{"compound": "Zr6Nb6C11", "space_group": "C2/m, #12", "method": "DFT-r2SCAN", "bulk modulus [GPa]": 241}
{"compound": "YRhGe", "space_group": "Pnma, #62", "method": "DFT-r2SCAN", "formation energy from the elements [eV per atom]": -1.1}
{"compound": "Ti6B", "space_group": "P-31m, #162", "method": "DFT-r2SCAN", "volume [Å3/atom]": 16}
{"compound": "L12 Mn3Sb", "space_group": "Pm-3m, #221", "system": "(111) face", "method": "RPBE", "remark": "on (111), next to Mn", "RPBE energy barrier for dissociative chemisorption of NH3(g) [eV]": 0.90, "RPBE energy barrier for NH3 dissociation from the molecularly adsorbed state [eV]": 1.06, "DFT-RPBE transition state energy for dissociative chemisorption of NH3 [eV]": 0.9, "dissociative chemisorption energy of NH3 with fragments on neighbouring sites at the RPBE level [eV]": -0.50}